First-principles data

| formula | space group | theory | result |
|---|---|---|---|
| orthorhombic MgRhGe | Pnma | r2SCAN | electrons per atom (filled shells, Rh 4d) 8.5; band centre from the Fermi level (filled shells, Rh 4d) -2.87 eV; electrons per atom (filled shells, Ge 4s) 1.5; band centre from the Fermi level (filled shells, Ge 4s) -9.35 eV; electrons per atom (filled shells, Ge 4p) 3.3; band centre from the Fermi level (filled shells, Ge 4p) -3.71 eV |
| monoclinic Na3V3O8 | C2/m | r2SCAN+U | distance to the next valence band of its spin 0.01 eV |
| cubic Ba2YAmO6 | Fm-3m | HSE06 | calculated band gap 3.29 eV |
| orthorhombic ScNb3Ru4 | Pmmm | r2SCAN | resistivity times mean free path along worst axis 19.9 ×10⁻¹⁶ Ω m²; spin polarisation of current -5 % |